{"compound": "YWN3", "space_group": "Ama2", "method": "DFT-HSE06", "E_f [eV atom⁻¹]": -1.0}
{"compound": "RbTlIn2I4", "space_group": "P2/m", "method": "optB88-vdW", "E_f [eV atom⁻¹]": -1.1}
{"compound": "Sn5CdTe5Se", "space_group": "Cm", "method": "DFT-PBEsol", "E_f [eV atom⁻¹]": -0.3}
{"compound": "MgRuIn2", "space_group": "Cmcm", "method": "rev-vdW-DF2", "remark": "doubtful: it includes the strain energy of another functional's geometry", "E_f [eV atom⁻¹]": 0.0}
{"compound": "Sr4Cu4BiSb3", "space_group": "Imm2", "method": "DFT-r2SCAN", "E_f [eV atom⁻¹]": -0.8}
{"compound": "Ag2Cu3", "space_group": "R-3m", "method": "PET-OMat-S (machine-learned potential)", "E_f [eV atom⁻¹]": 0.1}
{"compound": "Nb2In5", "space_group": "P4/mbm", "method": "PET-OMAD-S (machine-learned potential)", "E_f [eV atom⁻¹]": -0.1}
{"compound": "AgSnAsTe3", "space_group": "P21/m", "method": "DFT-HSE06", "E_f [eV atom⁻¹]": -0.1}
{"compound": "CoGa2", "space_group": "Fddd", "method": "DFT-HSE06", "remark": "doubtful: it includes the strain energy of another functional's geometry", "E_f [eV atom⁻¹]": -0.1}
{"compound": "ordered AgAlS1.5Te0.5", "space_group": "C2", "method": "DFT-HSE06", "E_f [eV atom⁻¹]": -0.8}
{"compound": "Zr6CuAs2", "space_group": "P-62m", "method": "TM", "remark": "doubtful: it includes the strain energy of another functional's geometry", "E_f [eV atom⁻¹]": -0.7}
{"compound": "LaNi2Pt2Ga6", "space_group": "Amm2", "method": "SevenNet-0 (machine-learned potential)", "E_f [eV atom⁻¹]": -0.7}
{"compound": "MgGa2Se4", "space_group": "P-42m", "method": "DFT-HSE06", "E_f [eV atom⁻¹]": -0.9}
{"compound": "VWCo2Ge2", "space_group": "Pmn21", "method": "MACE-MPA-0 (machine-learned potential)", "E_f [eV atom⁻¹]": -0.2}
{"compound": "CrB-type yttrium monosilicide", "space_group": "Cmcm", "method": "DFT-HSE06", "remark": "doubtful: it includes the strain energy of another functional's geometry", "E_f [eV atom⁻¹]": -0.9, "observed": "formation enthalpy -135 kJ/mol (298 K)"}
{"compound": "Sr2ZnNBi", "space_group": "P21/m", "method": "DFT-PBEsol", "E_f [eV atom⁻¹]": -0.7}